Computed values

Formula & Symmetry & System & Functional & Remark & Result \\
\hline
insizwaite (Bi₂Pt) & - & isolated W impurity & r2SCAN+rVV10 & it replaces Bi & ΔH_sol at saturation 3.07 eV; solute misfit volume -6.0 Å³ per solute atom \\
ordered BaTe₀.₅Se₀.₅ (213̄4) surface & R3̄m & outermost layer Ba₂TeSe, subsurface Ba₂TeSe & r2SCAN+rVV10 & - & calculated surface gap 1.96 eV \\
Cd₂GeP₄Si & I4̄ & As dopant on a Si site (As_Si), in the growth that favours it most & r2SCAN with HSE06 band edges & - & energy of defect formation with the Fermi level at the gap centre 1.30 eV \\
S₄Y₂Zn & Pnma & - & r2SCAN & - & shortest Zn–S bond length 2.28 Å; shortest Y–S bond length 2.72 Å \\
ZnInGaO4 & Cmcm & (001) surface, ending in half a plane of InO2 over ZnGaO2 & r2SCAN & - & surface energy σ 1.51 J/m^2 \\
α-quartz O₂Si & - & complex formed by a Ga dopant on a Si site and a C dopant on a Si site (Ga_Si–C_Si) & HSE06 & - & binding energy Eb (C_Si[0] + Ga_Si[0] → (C_Si–Ga_Si)[0], positive = bound) 1.23 eV; binding energy Eb (C_Si[0] + Ga_Si[-] → (C_Si–Ga_Si)[-], positive = bound) 0.51 eV \\
NbS3 & P21/c & As on S's site, site 4e at 0.13 0.07 0.92 & r2SCAN+rVV10 with HSE06 band edges & - & number of unpaired electrons in the +1 charge state 0.00; number of unpaired electrons in the 0 charge state 1; number of unpaired electrons in the -1 charge state 0.00 \\
CaPd4Ag & F-43m & (100) surface, ending in half a plane of Ag over 2 Pd & r2SCAN & - & E_vac − EF 4.48 eV \\
As₂Cu₄K (101̄1) surface & R3̄m & outermost layer half a layer of K, subsurface Cu & r2SCAN & - & mean in-plane tensile surface stress -0.6 N/m \\
baddeleyite-type TiO2 & P21/c & O vacancy, site 4e at 0.44 0.18 0.65 & DD-RSH-CAM & further charges may be stable & ε(2+/+) − Ev 3.43 eV; Ec − ε(2+/+) 1.03 eV \\
N₈NbTi₇ & Fm3̄m & neutral vacancy on the Nb sublattice (V_Nb), Nb-rich & r2SCAN & - & E_form 1.38 eV \\
In₂O₃ & Ia3̄ & Arᵢ diffusion, bixbyite, q = 0 & r2SCAN & - & energy barrier for three-dimensional migration 2.41 eV \\